crystal & space group & theory & remark & energy per atom referenced to the P4/nmm structure [meV/atom] \\
\hline
TiAg2 & Cmcm & EAM (force field) & not the ground state & 20.48 \\
V2Pd & Fmmm & WC & doubtful: it includes the strain energy of another functional's geometry & 26.74 \\
LaSF & R-3m & LDA (VWN) & doubtful: it includes the strain energy of another functional's geometry & 150.1 \\
LuSeF & P-6m2 & PET-MAD-S 1.6 (machine-learned potential) & - & -7.82 \\